DFT results

crystal & theory & remark & log10 of the rate per molecule in s⁻¹ under 100 Pa of the co-reactant (200 °C) & log10 of the rate per molecule in s⁻¹ under 100 Pa of the co-reactant (300 °C) & log10 of the rate per molecule in s⁻¹ under 100 Pa of the co-reactant (400 °C) \\
\hline
the gas-phase reaction Nb(OMe)5 + H2O → Nb(OH)(OMe)4 + MeOH & transition-state theory on ωB97M(2)//PBE0-D3(BJ) & not checked against measurements; the saddle lies below the separated products; the reactants first form a complex; the barrier from the reactants' complex may be much higher & 3.2 & 2.9 & 2.7 \\
the gas-phase reaction TiH4 + NH3 → TiH3(NH2) + H2 & transition-state theory on r2SCAN-D4//PBE0-D3(BJ) & not checked against measurements; the reactants first form a complex; the barrier from the reactants' complex may be much higher; at the collision or kT/h limit & 7.0 & 7.0 & 6.9 \\